Task: estimate the r²SCAN ΔSCF on r²SCAN+rVV10 geometries result for a C atom (in C6H6N; bonded to H and 2 C, and to Mo of the surface; C-C 1.43 to 1.46 Å, C-surface Mo 2.25 Å; one of 2 alike) of the adsorbed product of the step aniline → NHPh* + H* (aniline dissociates at a bond to H) on bare Mo(110) (coverage 0.89 per nm²) (remark: its lab check passed, but had no case like this; the product may have lower forms).
Answer: core-level C 1s binding energy (from the Fermi level, calibrated to one measured line) 283.94 eV

Q: What does PBEsol ΔSCF on r²SCAN+rVV10 geometries give for a C atom (in CH3; bonded to 3 H, and to Ir of the surface; one of 2 alike) of reacted InMe3 (split into CH3In (on Ir) and 2 × CH3 (on Ir)) on bare (111)-oriented iridium surface (coverage 0.98 per nm²) (remark: its lab check passed, but had no case like this; other products may be lower)?
A: The core-level C 1s binding energy (from the Fermi level, calibrated to one measured line) is 282.84 eV.

Q: What does PBEsol ΔSCF on r²SCAN+rVV10 geometries give for a C atom (in a molecule with no bond to the surface; bonded to 2 C and Si) of intact adsorbed SiPh(OMe)3 on silanol-terminated SiO2 (α-cristobalite, (101) face) with 4.9 single ≡Si–OH sites per nm² (coverage 0.61 per nm²) (remark: its lab check passed, but had no case like this)?
A: The core-level C 1s binding energy (from the vacuum level of the adsorbate-free surface, calibrated to one measured line) is 290.52 eV.

Q: What does HSE06 ΔSCF on r²SCAN+rVV10 geometries give for a C atom (bonded to H and 2 C) of intact adsorbed acetylacetone (enol) on amorphous Al2O3 with 7.2 OH per nm² (coverage 0.90 per nm²) (remark: one small patch, and a learned potential made the glass; the surface is metastable, as it has a lower form)?
A: The core-level C 1s binding energy (from the vacuum level of the adsorbate-free surface, calibrated to one measured line) is 290.49 eV.

Q: What does r²SCAN ΔSCF on r²SCAN+rVV10 geometries give for a C atom (in C6H15O3Si; bonded to H, O and C, and to Si of the surface) of reacted Si(OEt)4 (split into C6H15O3Si (on Si) and C2H5O (on Si)) on bare Si(100), with buckled dimers (p(2×2)) (coverage 0.85 per nm²) (remark: its lab check passed, but had no case like this; other products may be lower)?
A: The core-level C 1s binding energy (from the vacuum level of the adsorbate-free surface, calibrated to one measured line) is 291.22 eV.

Task: estimate the RPBE ΔSCF on r²SCAN+rVV10 geometries result for a C atom (bonded to H and 2 C) of intact adsorbed MgCp2 on bare (111)-oriented rhodium surface (coverage 1.01 per nm²) (remark: its lab check passed, but had no case like this; partly dissociated, with a bond stretched by over 18%; at best metastable, as a reacted form is lower).
Answer: core-level C 1s binding energy (from the Fermi level, calibrated to one measured line) 283.93 eV

Q: What does PBEsol ΔSCF on r²SCAN+rVV10 geometries give for a C atom (bonded to H, N and 2 C; one of 6 alike) of gaseous tris(N,N'-diisopropylformamidinato)yttrium (Y(iPr-fmd)3) (isolated molecule) (remark: its lab check passed, but lacked some of these elements)?
A: The core-level C 1s binding energy (from the vacuum level, calibrated to one measured line) is 290.98 eV and the core-level C 1s binding-energy shift (relative to C bonded to 4 H in gaseous CH4) is 0.14 eV.

Q: What does r²SCAN ΔSCF on r²SCAN+rVV10 geometries give for a C atom (bonded to 3 H and C) of intact adsorbed MeCHO on Ru(0001), with a quarter layer of O in hcp hollows (2×2) (coverage 0.99 per nm²) (remark: the hole is probably overscreened in this small cell)?
A: The core-level C 1s binding energy (from the Fermi level, calibrated to one measured line) is 285.62 eV.

Q: What does r²SCAN ΔSCF on r²SCAN+rVV10 geometries give for a C atom (in C2H5S; bonded to 3 H and C) of reacted EtSH (split into C2H5S (on N and Si) and H (on Si)) on bare β-Si3N4(0001) (coverage 0.67 per nm²) (remark: its lab check passed, but had no case like this; the surface is metastable, as it has a lower form; other products may be lower)?
A: The core-level C 1s binding energy (from the vacuum level of the adsorbate-free surface, calibrated to one measured line) is 290.77 eV.

Q: What does PBEsol ΔSCF on r²SCAN+rVV10 geometries give for a C atom (bonded to 3 H and Al; C-Al 1.97 Å) of intact adsorbed AlMe2Cl on a-InGaZnO4 with OH coverage of 6.9 nm⁻² (coverage 0.86 per nm²) (remark: its lab check passed, but had no case like this; one small patch, and a learned potential made the glass; the surface is metastable, as it has a lower form; a bond of the surface opens)?
A: The core-level C 1s binding energy (from the vacuum level of the adsorbate-free surface, calibrated to one measured line) is 288.35 eV.

Task: estimate the RPBE ΔSCF on r²SCAN+rVV10 geometries result for a C atom (bonded to H and 2 C) of intact adsorbed hexafluoroacetylacetone (enol) on bare, unpassivated (001) surface of the C54 polymorph of TiSi2 (coverage 0.64 per nm²) (remark: its lab check passed, but had no case like this; the thin slab distorts; the surface is metastable, as it has a lower form).
Answer: core-level C 1s binding energy (from the Fermi level, calibrated to one measured line) 284.55 eV

Task: estimate the PBEsol ΔSCF on r²SCAN+rVV10 geometries result for a C atom (in C2H3O2; bonded to 3 H and C) of reacted acetic acid (split into C2H3O2 (on Hf) and H (on O)) on amorphous HfO2 with a surface fluorine density of 6.7 nm⁻² (coverage 0.84 per nm²) (remark: its lab check passed, but had no case like this; one small patch, and a learned potential made the glass; the surface is metastable, as it has a lower form; other products may be lower).
Answer: core-level C 1s binding energy (from the vacuum level of the adsorbate-free surface, calibrated to one measured line) 291.06 eV

Q: What does r²SCAN ΔSCF on r²SCAN+rVV10 geometries give for a C atom (in C8H10O2Ru; bonded to 3 H and C; one of 2 alike) of the adsorbed product of the step Ru(dmbd)(CO)3 → Ru(dmbd)(CO)2* + CO* (dmbd = 2,3-dimethylbutadiene) on bare (0001)-oriented cobalt surface (coverage 1.19 per nm²) (remark: its lab check passed, but had no case like this; the product may have lower forms)?
A: The core-level C 1s binding energy (from the Fermi level, calibrated to one measured line) is 284.46 eV.

Task: estimate the RPBE ΔSCF on r²SCAN+rVV10 geometries result for a C atom (bonded to 3 H and N; one of 4 alike) of gaseous bis(1-dimethylamino-2-methyl-2-propoxo)tin (Sn(dmamp)2) (isolated molecule).
Answer: core-level C 1s binding energy (from the vacuum level, calibrated to one measured line) 290.86 eV and core-level C 1s binding-energy shift (relative to C bonded to 4 H in gaseous CH4) 0.02 eV

Q: What does HSE06 ΔSCF on r²SCAN+rVV10 geometries give for a C atom (bonded to O and 3 C) of gaseous tert-butanol (tBuOH) (isolated molecule)?
A: The core-level C 1s binding energy (from the vacuum level, calibrated to one measured line) is 292.28 eV and the core-level C 1s binding-energy shift (relative to C bonded to 4 H in gaseous CH4) is 1.44 eV.

Q: What does RPBE ΔSCF on r²SCAN+rVV10 geometries give for a C atom (bonded to H and 2 C, and to 2 W of the surface) of intact adsorbed hexafluoroacetylacetone (enol) on bare (110)-oriented tungsten surface (coverage 0.88 per nm²) (remark: its lab check passed, but had no case like this)?
A: The core-level C 1s binding energy (from the Fermi level, calibrated to one measured line) is 284.52 eV.